[rev-vdW-DF2//r²SCAN+rVV10] initially bare InP(110), after adsorbing 20.4 F per nm², reaction 1/2 F2(g) → F(surface), 1.47 nm² cell (remark: r2SCAN+rVV10 missed its lab check on metals; a rebuilt layer, which a real surface needn't reach): mean reaction energy (from zero up to this coverage) = -3.26 eV, mean reaction energy (from 16.3 per nm² up to this coverage) = -3.22 eV
[r²SCAN+rVV10] a-TiO₂(101) (a = anatase), initially bare, with 0.9 O per nm² each replaced by 2 Cl, reaction O(surface) + Cl2(g) → 2 Cl(surface) + 1/2 O2(g), periodic surface cell, 1.16 nm² in area (remark: not checked against measurements): mean reaction energy (from zero up to this coverage) = -0.46 eV
[rev-vdW-DF2//r²SCAN+rVV10] initially clean α-MoO₃(010) slab in which 1.5 oxygen atoms per nm² have each been exchanged for 2 F, reaction O(surface) + F2(g) → 2 F(surface) + 1/2 O2(g), periodic surface cell, 1.29 nm² in area (remark: not checked against measurements; the slab may be too thin): mean reaction energy (from zero up to this coverage) = -3.19 eV
[rev-vdW-DF2//r²SCAN+rVV10] initially bare CoSi2(111), ending in a Si-Co-Si trilayer, after adsorbing 24.6 H per nm², reaction 1/2 H2(g) → H(surface), periodic surface cell, 1.10 nm² in area (remark: not checked against measurements; a rebuilt layer, which a real surface needn't reach): mean reaction energy (from zero up to this coverage) = -0.03 eV, mean reaction energy (from 16.4 per nm² up to this coverage) = 0.34 eV
[HSE06//r²SCAN+rVV10] α-quartz SiO₂(0001) terminated by 9.7 geminal silanols per nm², after OH → F exchange of 3.5 per nm², reaction OH(surface) + HF(g) → F(surface) + H2O(g), periodic surface cell, 1.44 nm² in area (remark: not checked against measurements): mean reaction energy (from zero up to this coverage) = -0.21 eV, mean reaction energy (from 0.7 per nm² up to this coverage) = -0.23 eV
[HSE06//r²SCAN+rVV10] initially bare HfO₂(1̄11) (monoclinic phase), 3.1 O/nm² exchanged, 2 F in for every O out, reaction O(surface) + 2 HF(g) → 2 F(surface) + H2O(g), periodic surface cell, 1.31 nm² in area (remark: not checked against measurements): mean reaction energy (from zero up to this coverage) = -2.08 eV, mean reaction energy (from 1.5 per nm² up to this coverage) = -1.88 eV
[r²SCAN+rVV10] iridium (111) surface, bare before adsorption, with 5.2 × 10¹⁴ S atoms/cm² adsorbed, reaction H2S(g) → S(surface) + H2(g), periodic surface cell, 0.76 nm² in area (remark: this method missed its lab check): mean reaction energy (from zero up to this coverage) = -2.42 eV
[rev-vdW-DF2//r²SCAN+rVV10] copper (111) surface, bare before adsorption, with 9.1 × 10¹⁴ Br atoms/cm² adsorbed, reaction 1/2 Br2(g) → Br(surface), periodic surface cell, 0.66 nm² in area (remark: r2SCAN+rVV10 missed its lab check; a rebuilt layer, which a real surface needn't reach): mean reaction energy (from zero up to this coverage) = -1.31 eV, mean reaction energy (from 6.1 per nm² up to this coverage) = -0.21 eV
[rev-vdW-DF2//r²SCAN+rVV10] initially bare Al(110), after adsorbing 13.3 I per nm², reaction HI(g) → I(surface) + 1/2 H2(g), 0.90 nm² cell (remark: r2SCAN+rVV10 missed its lab check; a rebuilt layer, which a real surface needn't reach): mean reaction energy (from zero up to this coverage) = -1.18 eV
[r²SCAN+rVV10] Cl-adsorbed GaAs(110) (θ = 3.0 Cl/nm², initially adsorbate-free surface), reaction HCl(g) → Cl(surface) + 1/2 H2(g), periodic surface cell, 1.35 nm² in area (remark: this method missed its lab check on metals; a rebuilt layer, which a real surface needn't reach): mean reaction energy (from zero up to this coverage) = -0.87 eV
[r²SCAN+rVV10] HF/Ge(100) at a coverage of 3.1 HF per nm², starting from the clean p(2×2) buckled-dimer surface, reaction HF(g) → HF(surface, split or whole), periodic surface cell, 1.28 nm² in area (remark: this method missed its lab check on metals): mean reaction energy (from zero up to this coverage) = -1.69 eV, mean reaction energy (from 1.6 per nm² up to this coverage) = -1.70 eV
[r²SCAN+rVV10] initially bare Pt(111), after adsorbing 11.2 I per nm², reaction HI(g) → I(surface) + 1/2 H2(g), 0.80 nm² cell (remark: this method missed its lab check; a rebuilt layer, which a real surface needn't reach; r2SCAN+rVV10's magnetism here may be an artefact): mean reaction energy (from zero up to this coverage) = -1.04 eV